DFT results

[r2SCAN ΔSCF] amorphous InGaZnO4, Ga atom (with a share of the trapped electrons; neighbours O at 1.85, 1.86 and 1.93 Å; nearest metal In at 2.73 Å; 1.71 Å from the defect) at an O vacancy (charge 0; the missing O was bonded to 2 In and 1 Ga; nearest metals In at 1.4 Å, Ga at 1.7 Å, In at 2.2 Å, Ga at 3.7 Å and Ga at 3.7 Å) (remark: not checked against measurements; a learned potential made the glass): gallium 2p core-level binding energy minus its mean value in the film without defects = -0.03 eV
[r2SCAN ΔSCF] a-InGaZnO (In:Ga:Zn = 1:3:2), metal with a share of the trapped electrons at interstitial H (charge -1; with two electrons trapped on metals) (remark: not checked against measurements; a learned potential made the glass; without the cell's charged background, about 0.2 eV higher per unit of positive charge; some sites include a lasting rearrangement of the glass; most sites are probably less stable than at charge +1): mean Ga 2p core-level binding-energy shift over 15 Ga sites (relative to the Ga mean in the defect-free film) = -0.47 eV, Ga 2p binding energy minus its mean value in the defect-free film (minimum over 15 Ga sites) = -0.96 eV, Ga 2p BE shift vs. the defect-free film's Ga mean (highest of 15 sites occupied by Ga) = 0.05 eV, mean Zn 2p core-level binding-energy shift over 4 Zn sites (relative to the Zn mean in the defect-free film) = 0.00 eV, Zn 2p binding energy minus its mean value in the defect-free film (minimum over 4 Zn sites) = -0.39 eV, Zn 2p BE shift vs. the defect-free film's Zn mean (highest of 4 sites occupied by Zn) = 0.17 eV
[r2SCAN ΔSCF] amorphous In-Ga oxide (In:Ga = 3:1), Ga atom (neighbours O at 1.79, 1.84, 1.85 and 1.91 Å; nearest metal In at 2.98 Å), defect-free, quenched sample 2 (remark: not checked against measurements; a learned potential made the glass): gallium 2p core-level binding energy minus its mean value in the film without defects = -0.19 eV
[r2SCAN ΔSCF] beta-Ga2O3, Au substituting for Ga, charge +2, on the Ga site with 6 O at 1.94 to 2.07 Å, atom: Ga with 6 O at 1.90 to 2.17 Å, 3.2 Å from the defect (remark: such values missed their lab check, which had only other elements): Ga 2p core-level shift relative to the same site in the perfect crystal = 0.82 eV, Ga 2p core-level binding energy shift relative to the average over Ga sites in the perfect crystal = 0.77 eV, initial-state term of ΔEB(Ga 2p) (defective minus perfect crystal, same site) = 0.88 eV, ΔEB(Ga 2p) due to final-state effects (vs. the same site in the pristine host) = -0.06 eV